DFT results

A neutral Al vacancy (next to 3 As and 1 Sb) in Ga4Al2As3Sb3 [P3m1] (36-atom cell) was studied in HSE12s (remark: doubtful: the moment doesn't fit the electron count, so bands are partly filled on this k-mesh), where its calculated energy gap between occupied and unoccupied states equals 0.000 eV, its net spin magnetization integrated over the cell equals 2 μ_B and its maximum local spin moment equals 0.235 μ_B. Within PBEsol, the (1 0 1) Zr5AlPb2 surface [I4/mcm] (4.9 Å thick layer) is found to have a surface energy per unit area of 1.60 J m⁻².